Simulation summary

TaCu₂Zn₃ (space group P4/mmm), (110) slab, 4.0 Å thin film / HSE06 hybrid DFT / computed band gap: 0.0 eV
PdPt₂CoNi (space group P4mm) / r2SCAN meta-GGA / computed band gap: 0.0 eV
Sr₂AuN (space group R3̄m) / HISS / computed band gap: 1.3 eV
ordered HfSe₀.₅Te₁.₅ (space group Pm), two-dimensional crystal, N = 3 layers / vdW-DF3-opt2 / computed band gap: 0.0 eV